Computed values

crystal, case, theory, remark, luminescence band width at 300 K for capture of a hole by the defect with charge -1 [eV]
olivine-type Mg2SnS4, "F-on-S substitution (F(S)), on the 8d position, fractional coordinates 0.17, 0.5, 0.24", r2SCAN with HSE06 band edges, further charges may be stable, 0.47